First-principles data

According to PBE, AlBAs<sub>2</sub> (P-4m2) (remark: doubtful: the cell and its end members may not have kept one structure) has a ΔH<sub>mix</sub> relative to AlAs (F-43m) and BAs (F-43m) of 215.4 meV atom⁻¹.